Simulation summary

At the DFT (PBEsol) level, antimony-site tin (Sn_Sb) (site 1 of 3) in In7P2As2Sb3 (P1, No. 1) (1 in 6) shows a cell length a of 4.332 Å, a cell parameter along the b axis of 9.885 Å, a unit-cell edge length c of 10.82 Å, an average distance from the dopant site to its 4 nearest neighbors of 2.771 Å and a volumetric strain based on volume per atom of -0.080 %.

According to HISS, the (0001) facet of Pt7Pd2 (P-31m, No. 162) (13.5 Å film) has a calculated band gap E_g of 0.00 eV.